the (10-12) trigonal YAlTeO6 surface in P-31c, trigonal was studied in DFT-r2SCAN, where its specific surface energy equals 1.3 J/m^2. The (10-1) surface of Zr8Tc in C2/m was studied in DFT-r2SCAN, where its specific surface energy equals 1.7 J/m^2. Within r²SCAN+rVV10, the (01-15) surface of LiGa6Si in R-3m is found to have a specific surface energy of 1.1 J/m^2. Within DFT-r2SCAN, the (21-30) hexagonal TiAl5 surface in P6322, hexagonal is found to have a specific surface energy of 1.2 J/m^2. Within r²SCAN+U, the (111) cubic NaBi2SbO6 surface in Pa-3, cubic (remark: perhaps lowered by a distortion) is found to have a specific surface energy of 1.1 J/m^2. the (112) tetragonal Pd3CuZn5 surface in I4mm, tetragonal was studied in DFT-r2SCAN, where its specific surface energy equals 1.3 J/m^2. The (310) surface of CaGeN2 in I-42d was studied in DFT-r2SCAN (remark: may be polar), where its specific surface energy equals 1.7 J/m^2. Within DFT-r2SCAN, the (110) surface of Ti2Ni2Sn in P42/mnm (no spin) is found to have a specific surface energy of 2.0 J/m^2.